Computed values

Q: What does r²SCAN on r²SCAN+rVV10 geometries give for intact adsorbed Zr(NMe2)4 on dehydrated a-SiO2 surface carrying free OH groups (1.4 per nm²) alongside strained, exposed Si atoms (at a coverage of 0.69/nm²) (remark: one small patch, and a learned potential made the glass; the surface is metastable, as it has a lower form)?
A: The shift of the vacuum level by the adsorbate (relative to the adsorbate-free surface) is -1.71 eV.

Task: estimate the r²SCAN on r²SCAN+rVV10 geometries result for reacted NbCl5 (split into Cl4Nb (on Hf and O) and Cl (on Hf)) on clean monoclinic HfO2(-111) slab (at a coverage of 0.76/nm²) (remark: other products may be lower).
Answer: shift of the vacuum level by the adsorbate (relative to the adsorbate-free surface) 0.89 eV